Simulation summary

Within GGA-PBEsol, GaPuSn (P6/mmm, no. 191) (superlattice with 1/1 periodicity) is found to have a cell volume per atom of 22.1 Å^3/atom.

ordered MgS0.25Se0.75 (I-42m, no. 121) was studied in HSE06, where its cell volume per atom equals 25.3 Å^3/atom.